Calculated properties

| Compound | Space group | Case | Functional | Remark | Result |
|---|---|---|---|---|---|
| Ge2Sc2Te5 | P-3m1, #164 | - | rVV10 | without LO-TO splitting | highest phonon wavenumber at q = 0 (without LO–TO splitting) 227 cm-1 |
| ScYN2 | P4/mmm, #123 | - | DFT-PBEsol | - | bulk modulus B 186 GPa |
| HfGe2SiO8 | C2/m | - | MACE-MPA-0 (machine-learned potential) | without LO-TO splitting | highest phonon wavenumber at q = 0 (without LO–TO splitting) 812 cm-1 |
| CsCl-type ScPt | - | - | SevenNet-0 (machine-learned potential) | - | polycrystalline shear modulus in the Voigt-Reuss-Hill approximation 8.39 GPa; aggregate Young's modulus Y (VRH) 24.64 GPa; C11 132.8 GPa; C12 132.1 GPa; C44 26.24 GPa; ν_VRH 0.469 |
| MoSSe | P-6m2, #187 | +2% uniaxial strain along [11-20] | HSE06@PBE | - | computed smallest direct gap 1.317 eV |
| NbRu2Al | P4/mmm, #123 | - | PET-OMAD-S (machine-learned potential) | - | polycrystalline shear modulus in the Voigt-Reuss-Hill approximation 115.6 GPa; aggregate Young's modulus Y (VRH) 295.7 GPa; C11 374.4 GPa; C12 159.4 GPa; C13 134.3 GPa; C33 396.9 GPa |
| CdHgSeTe | R3m, #160 | - | DFT (LDA) | without LO-TO splitting | highest phonon wavenumber at q = 0 (without LO–TO splitting) 170 cm-1 |
| Cu4In3AlO8 | C2/m, #12 | -0.75% biaxial strain in the (001) plane | SevenNet-l3i5 (machine-learned potential) | - | volume per atom 13.1 Å³/atom |